Simulation summary

PBEsol predicts that Mo(i) in cubic GaAs (charge state q = 0) (remark: from a small supercell, whose images affect the defect strongly; the force constants are rough) has a Mo–Ga bond-stretching force constant (4 nearest Ga neighbours) of 4.7 eV/Å² and a Mo–As bond-stretching force constant (6 nearest As neighbours) of 2.4 eV/Å².